Formula	Case	Functional	Remark	Result
ferromagnetic Ni(100) slab with one I-for-Ni substitution 1.7 Å below the surface	-	rev-vdW-DF2	this method missed its lab check on pure metals; a host atom moved far off its site; metastable, as the impurity lies over 1 eV lower away from the site	substitution energy with I referenced to HI(g) − ½ H₂(g) and Ni to ferromagnetic bulk Ni 2.13 eV; segregation energy ΔE_seg referenced to a like site 5.2 Å beneath the surface (negative values favour this site) 0.08 eV
CoSi₂(110) slab with one Ge atom substituted at the Co site 3.8 Å below its Co/Si-terminated surface	-	BEEF-vdW on rescaled rev-vdW-DF2 geometries	the same calculation in rev-vdW-DF2 missed its lab check on pure metals	formation energy of substitutional Ge on the Co site, referenced to solid Ge and ferromagnetic solid Co 2.48 eV
substitutional Bi on the Zr site in amorphous Ru₅₀Zr₅₀	arithmetic mean over sites	r2SCAN	not checked against measurements; a learned potential made the glass; only 1 site gave a value	substitution energy with bulk Bi and bulk Zr as reference states 1.47 eV
Rh_Pd in the outermost atomic layer of Pd(100)	-	RPBE on rescaled rev-vdW-DF2 geometries	the same calculation in rev-vdW-DF2 missed its lab check on pure metals	reaction energy ΔE for host + Rh(s) → Rh-substituted host + Pd(s) 0.63 eV; segregation energy ΔE_seg referenced to a like site 3.9 Å beneath the surface (negative values favour this site) 0.37 eV
Re on Ta's site in amorphous Ta50Si20N30	mean over sites	r2SCAN	not checked against measurements; a learned potential made the glass	substitution energy with bulk Re and bulk Ta as reference states 1.31 eV
substitutional Nb on the Cu site in amorphous Cu₅₀Ta₅₀	arithmetic mean over sites	PBEsol on r²SCAN geometries	not checked against measurements; a learned potential made the glass; only 2 sites gave a value	substitution energy with bulk Nb and bulk Cu as reference states 0.60 eV
one indium atom incorporated on the silicon sublattice of NiSi at 5.0 Å below the Ni/Si-terminated (010) face	indexed with b < a < c	RPBE on rescaled rev-vdW-DF2 geometries	the same calculation in rev-vdW-DF2 missed its lab check on pure metals	reaction energy of In-for-Si substitution by InH₃ gas, with 3/2 H₂(g) and solid Si as by-products -0.24 eV
In substituting for one Ru atom at a depth of 2.3 Å in Ru(101̄1)	-	RPBE on rescaled rev-vdW-DF2 geometries	the same calculation in rev-vdW-DF2 missed its lab check on pure metals	reaction energy of In-for-Ru substitution by InH₃ gas, with 3/2 H₂(g) and solid Ru as by-products -0.31 eV; segregation energy ΔE_seg referenced to a like site 4.4 Å beneath the surface (negative values favour this site) 0.29 eV
Zn substituting for one Ti atom at a depth of 4.5 Å in Ti(0001)	-	BEEF-vdW on rescaled rev-vdW-DF2 geometries	the same calculation in rev-vdW-DF2 missed its lab check on pure metals; magnetic, but relaxed without spin	reaction energy ΔE for host + Zn(s) → Zn-substituted host + Ti(s) -0.33 eV
substitutional K on the Cu site in amorphous Cu₅₀Zr₅₀	arithmetic mean over sites	RPBE on r²SCAN geometries	not checked against measurements; a learned potential made the glass	substitution energy with bulk K and bulk Cu as reference states 4.21 eV
Sc_Ir in the outermost atomic layer of Ir(100)	-	RPBE on rescaled rev-vdW-DF2 geometries	the same calculation in rev-vdW-DF2 missed its lab check on pure metals; the real surface reconstructs, unlike this one	reaction energy ΔE for host + Sc(s) → Sc-substituted host + Ir(s) -2.76 eV; segregation energy ΔE_seg referenced to a like site 3.8 Å beneath the surface (negative values favour this site) -0.98 eV
substitutional In on the W site in amorphous W₆₄B₂₀N₁₆	arithmetic mean over sites	r2SCAN	not checked against measurements; a learned potential made the glass	substitution energy with bulk In and bulk W as reference states 2.35 eV
substitutional Zr on the Ta site in amorphous Ni₅₀Ta₅₀	arithmetic mean over sites	PBEsol on r²SCAN geometries	not checked against measurements; a learned potential made the glass; only 2 sites gave a value	substitution energy with bulk Zr and bulk Ta as reference states 0.15 eV
single H-for-Si substitution in the surface plane of TiSi(210) with mixed Si/Ti termination	axes b < c < a, H sits at the side of the vacancy, whose formation is included	rev-vdW-DF2	this method missed its lab check on pure metals	energy to substitute H for Si, with H from ½ H₂(g) and Si returned to Si(s) 1.62 eV; segregation energy ΔE_seg referenced to a like site 5.0 Å beneath the surface (negative values favour this site) -0.22 eV
substitutional Sb on the Ta site in amorphous Ta₄N	arithmetic mean over sites	PBEsol on r²SCAN geometries	not checked against measurements; a learned potential made the glass	substitution energy with bulk Sb and bulk Ta as reference states 1.30 eV
substitutional Pd on the Hf site in amorphous Hf₄₁Si₁₁N₄₈	arithmetic mean over sites	r2SCAN	not checked against measurements; a learned potential made the glass	substitution energy with bulk Pd and bulk Hf as reference states 2.71 eV
single indium atom in place of Si in the top plane of the Mo/Si-terminated tetragonal MoSi₂ (110) surface	In displaced from the lattice site after relaxation	RPBE on rescaled rev-vdW-DF2 geometries	the same calculation in rev-vdW-DF2 missed its lab check on pure metals	reaction energy of In-for-Si substitution by InH₃ gas, with 3/2 H₂(g) and solid Si as by-products -1.24 eV; segregation energy ΔE_seg referenced to a like site 4.5 Å beneath the surface (negative values favour this site) -2.01 eV
Ir incorporated at one Si lattice site in the surface plane of CoSi(100) with mixed Co–Si termination	-	BEEF-vdW on rescaled rev-vdW-DF2 geometries	the same calculation in rev-vdW-DF2 missed its lab check on pure metals; the clean slab may be magnetic	reaction energy ΔE for host + Ir(s) → Ir-substituted host + Si(s) 1.88 eV
Zr substituting for one Mo atom at a depth of 4.6 Å in Mo(100)	-	BEEF-vdW on rescaled rev-vdW-DF2 geometries	the same calculation in rev-vdW-DF2 missed its lab check on pure metals	reaction energy ΔE for host + Zr(s) → Zr-substituted host + Mo(s) 0.17 eV
Nb in place of one Al atom 4.2 Å below the Al/Ni-terminated NiAl(110) surface	-	BEEF-vdW on rescaled rev-vdW-DF2 geometries	the same calculation in rev-vdW-DF2 missed its lab check on pure metals	reaction energy ΔE for host + Nb(s) → Nb-substituted host + Al(s) 1.54 eV
substitutional Ga on the Zr site in amorphous ZrB₂	arithmetic mean over sites	r2SCAN	not checked against measurements; a learned potential made the glass	substitution energy with bulk Ga and bulk Zr as reference states 2.70 eV
Rh in place of one Ni atom in the top plane of the Ni-terminated δ-Ni2Si(100) surface	axes b < a < c	r²SCAN+rVV10 on rescaled rev-vdW-DF2 geometries	the same calculation in rev-vdW-DF2 missed its lab check on pure metals; the clean slab may be magnetic; run without spin, though it may be magnetic	formation energy of substitutional Rh on the Ni site, referenced to solid Rh and ferromagnetic solid Ni -0.22 eV
substitutional Y on the Ta site in amorphous Ru₃₇Ta₃₇N₂₆	arithmetic mean over sites	r2SCAN	not checked against measurements; a learned potential made the glass; only 2 sites gave a value	substitution energy with bulk Y and bulk Ta as reference states -0.07 eV
substitutional W on the Ru site in amorphous Ru₅₀Ti₅₀	arithmetic mean over sites	PBEsol on r²SCAN geometries	not checked against measurements; a learned potential made the glass	substitution energy with bulk W and bulk Ru as reference states 0.99 eV
Sn incorporated at one Ru lattice site in the surface plane of RuAl(110) with mixed Al–Ru termination	-	r²SCAN+rVV10 on rescaled rev-vdW-DF2 geometries	the same calculation in rev-vdW-DF2 missed its lab check on pure metals; the slab may have a lower magnetic state	substitutional energy of Sn at the Ru site (reference states: crystalline α-Sn and Ru) -1.10 eV; segregation energy ΔE_seg referenced to a like site 4.2 Å beneath the surface (negative values favour this site) -2.38 eV
substitutional Li on the Ti site in amorphous TiSi	arithmetic mean over sites	RPBE on r²SCAN geometries	not checked against measurements; a learned potential made the glass	substitution energy with bulk Li and bulk Ti as reference states 1.00 eV
Ir substituting for one Si atom at a depth of 2.6 Å in Si-terminated RhSi(011) (MnP structure)	indexed with b < a < c	rev-vdW-DF2	this method missed its lab check on pure metals	reaction energy ΔE for host + Ir(s) → Ir-substituted host + Si(s) 3.48 eV; segregation energy ΔE_seg referenced to a like site 4.2 Å beneath the surface (negative values favour this site) -0.25 eV
substitutional K on the Ti site in amorphous Ti₃₅Al₁₅N₅₀	arithmetic mean over sites	r2SCAN	not checked against measurements; a learned potential made the glass	substitution energy with bulk K and bulk Ti as reference states 3.52 eV
substitutional Au on the W site in amorphous WSi₂	arithmetic mean over sites	r2SCAN	not checked against measurements; a learned potential made the glass	substitution energy with bulk Au and bulk W as reference states 1.44 eV
substitutional Y on the W site in amorphous Ta₄₀W₃₅Si₂₅	arithmetic mean over sites	PBEsol on r²SCAN geometries	not checked against measurements; a learned potential made the glass; only 2 sites gave a value	substitution energy with bulk Y and bulk W as reference states 1.25 eV
Zr in place of one Rh atom 2.2 Å below the stepped Rh(211) surface	-	RPBE on rescaled rev-vdW-DF2 geometries	the same calculation in rev-vdW-DF2 missed its lab check on pure metals	reaction energy ΔE for host + Zr(s) → Zr-substituted host + Rh(s) -2.48 eV; segregation energy ΔE_seg referenced to a like site 4.5 Å beneath the surface (negative values favour this site) -0.55 eV
Rh substituting for one W atom at a depth of 4.4 Å in W(110)	-	rev-vdW-DF2	this method missed its lab check on pure metals	reaction energy ΔE for host + Rh(s) → Rh-substituted host + W(s) 0.82 eV